DFT-PBEsol gives neutral V_Sb in SbTe2 (P-3m1) (tellurium-rich, 27 atoms/cell) (remark: doubtful) a formation energy of 1.2 eV.

revPBE gives Zn2SO (P4/mmm) a lowest optical phonon at the zone centre (negative if imaginary) of -157.8 cm⁻¹.

PET-OMat-S (machine-learned potential) gives the (11-20) surface of AlVC2 (P63mc) (6.6 Å film) a surface energy of 1.9 J/m².

DFT-PBE gives the (010) surface of Na2MnCl4 (Pbam) (18.1 Å film) a mean distance to the nearest neighbour of 2.595 Å, a distance between the film's outermost nuclei of 16.67 Å and a shortest distance between two atoms of 2.446 Å.

DFT-r2SCAN gives Ta substituting for Hf (site 1 of 2) in Hf3W3C5 (Cm) (11.1% Ta) a density of states within about 0.4 eV of the Fermi level of 0.346 states/eV per atom.

rSCAN gives an isolated sheet of GeSnI4 a calculated widest gap near the Fermi level of 2.103 eV and a calculated gap between filled and empty levels of 2.103 eV.

DFT-PBE predicts that C_P in Li2Fe2PAs (P4mm) (substituted fraction x = 1/4) has a substitution energy of 1.9 eV.

DFT-PBEsol predicts that Bi4Te2Se (R-3m) (remark: without LO-TO splitting) has a highest zone-center phonon of 139 cm⁻¹.